Calculated properties

## reaction Ru(EtCp)(dmpd)* → Ru(cyclo[C(CHCH3)CHCHCHCH])(dmpd)* + H* on Ru(0001) precovered with 10.1 H per nm², 1.59 nm² cell, dmpd: 2,4-dimethylpentadienyl
harmonic transition-state theory on RPBE//rev-vdW-DF2 results
remark: the search may have missed a lower arrangement of the layer; any barrier to entering the layer is left out; may be too fast, as any rise to the separated fragments isn't counted
log10(reaction probability per collision from the gas) at 300 °C, site blocking by the layer ignored: -18.5

## splitting of surface-bound N2H4 into 2 surface-bound NH2 fragments on molybdenum(110) with a pre-existing chlorine coverage of 8.9 atoms per nm², surface cell area 1.12 nm²
harmonic transition-state theory on RPBE//rev-vdW-DF2 results
remark: the layer rearranges into a higher form than its reference, and a lower one may exist; any barrier to entering the layer is left out
log10(reaction probability per collision from the gas) at 300 °C, site blocking by the layer ignored: -18.4